{"formula": "CaCoO3", "sg": "P21/c", "xc": "r2SCAN+U", "energy of formation [eV per atom]": -1.89}
{"formula": "MgRhSi", "sg": "Pnma", "xc": "r2SCAN", "energy of formation [eV per atom]": -0.74}
{"formula": "CsRbKTe3", "sg": "Amm2", "xc": "r2SCAN+rVV10", "energy of formation [eV per atom]": -1.01}
{"formula": "CrNiRh", "sg": "Cmmm", "xc": "r2SCAN", "energy of formation [eV per atom]": -0.06}
{"formula": "NaYS2", "sg": "R-3m", "xc": "HSE06", "energy of formation [eV per atom]": -2.06}
{"formula": "Ca3PrPd2Zn2", "sg": "P4/mmm", "xc": "r2SCAN", "energy of formation [eV per atom]": -0.47}
{"formula": "Lu2CdS4", "sg": "Fd-3m", "xc": "PBE", "energy of formation [eV per atom]": -1.65}
{"formula": "Ce2Ti2Ge2N", "sg": "I4/mmm", "xc": "PBE", "energy of formation [eV per atom]": -1.03}
{"formula": "Cr2IrN", "sg": "P-6m2", "xc": "r2SCAN", "energy of formation [eV per atom]": -0.47}
{"formula": "Sn", "sg": "R-3m", "case": "no spin", "xc": "r2SCAN", "energy of formation [eV per atom]": 0.16, "experiment": "Sn (grey, Fd-3m): formation enthalpy -2.09 kJ/mol (298 K, relative to white Sn)"}
{"formula": "Hf2S3", "sg": "C2/m", "xc": "r2SCAN", "energy of formation [eV per atom]": -1.76}
{"formula": "Fe3B2", "sg": "Cmmm", "xc": "r2SCAN", "energy of formation [eV per atom]": -0.23}